r2SCAN predicts that HfSn(PO<sub>4</sub>)<sub>2</sub> (space group C2/c) has an area-averaged γ of the equilibrium crystal shape (ECS) of 0.53 J/m^2, an area fraction of the dominant facet family in the Wulff shape of 43 %, an ECS flatness of 2.01, an elongation of the Wulff shape of 1.06, a degree of sphericity of the equilibrium crystal habit of 0.77 and a 5 nm particle formation energy of -2.550 eV/atom. r2SCAN gives zinc-blende ZnO an area-averaged γ of the equilibrium crystal shape (ECS) of 1.14 J/m^2, an ECS flatness of 1, an elongation of the Wulff shape of 1, a degree of sphericity of the equilibrium crystal habit of 0.90 and a 5 nm particle formation energy of -1.512 eV/atom.